- unterminated Ru(0001) versus AlN(0001) bearing three NH₂ and one NH₃ per four top-layer Al atoms (one on each atom), initial uptake of bis(ethylcyclopentadienyl)ruthenium after the inhibitor acetic acid (100 Pa; a full layer wherever it stays), at 10 Pa precursor: transition-state theory on rev-vdW-DF2//r²SCAN+rVV10 (no better than guessing on published processes) (remark: this method missed its lab check on sticking probabilities; first steps on ideal surfaces, not a film's selectivity; this approach missed its lab check on selectivity; uptake on AlN may be too low; uptake on Ru(0001) is rough) log10 of the uptake rate ratio of Ru(0001) to AlN at 150 °C -6.4, log10 of the uptake rate ratio of Ru(0001) to AlN at 250 °C -5.4, log10 of the uptake rate ratio of Ru(0001) to AlN at 350 °C -4.7